Computed values

Q: What does r2SCAN+rVV10 give for B-N-C glass (35 at.% N and 14 at.% C, balance B, 2.341 g/cm3) (remark: a learned potential made the glass)?
A: The cv (harmonic, 100 K) is 0.161 J/g·K, the cv (harmonic, 150 K) is 0.334 J/g·K, the cv (harmonic, 200 K) is 0.523 J/g·K, the cv (harmonic, 250 K) is 0.708 J/g·K, the cv (harmonic, 300 K) is 0.880 J/g·K and the cv (harmonic, 400 K) is 1.17 J/g·K.

Q: What does r2SCAN+rVV10 give for tin indium silicon oxide glass (In/(Sn+In+Si) = 0.35, Si/(Sn+In+Si) = 0.27) (remark: a learned potential made the glass)?
A: The cv (harmonic, 500 K) is 0.500 J/g·K and the cv (harmonic, 600 K) is 0.520 J/g·K.